At the r²SCAN+rVV10 level, GaN(0001) (initially 0.75 ML NH2 + 0.25 ML NH3 filling the Ga top sites) with 8.6 Br atoms per nm² in place of NH2 (1.05 nm^2 surface supercell) (remark: a rebuilt layer, which a real surface needn't reach; the polar slab has an unscreened field) shows a mean Bader charge of lifted surface Ga bonded to 2 Br from the added atoms, before modification of 1.67 e and an average Bader charge after modification on lifted surface Ga bonded to 2 added Br of 1.57 e.
According to r²SCAN+rVV10, initially bare hexagonal La2O3(0001) after adsorption of 7.5 HCl per nm² (1.20 nm^2 surface supercell) (remark: a rebuilt layer, which a real surface needn't reach) has a mean Bader charge of lifted surface La bonded to 4 Cl from the added atoms, before modification of 2.09 e, an average Bader charge after modification on lifted surface La bonded to 4 added Cl of 2.12 e, a ⟨d(La–O)⟩ before modification (unbroken back bonds, lifted surface La bound to 4 added Cl) of 2.597 Å and a final mean length of the La–O back bonds that survive modification, for surface La lifted and bonded to 4 added Cl of 2.352 Å.
According to r²SCAN+rVV10, S-covered Rh(100) at a coverage of 10.5 S atoms/nm², starting from the clean surface (1.15 nm^2 surface supercell) (remark: a rebuilt layer, which a real surface needn't reach; its electronic state is in doubt; r2SCAN+rVV10's magnetism here may be an artefact) has a mean Bader charge of lifted surface Rh bonded to 4 S from the added atoms, before modification of -0.04 e, an average Bader charge after modification on lifted surface Rh bonded to 4 added S of 0.37 e, an average length of the intact Rh–Rh back bonds before surface modification, for a lifted surface Rh that binds 4 added S of 2.678 Å and an average length of the intact Rh–Rh back bonds after surface modification, for a lifted surface Rh bonded to 4 added S of 2.899 Å.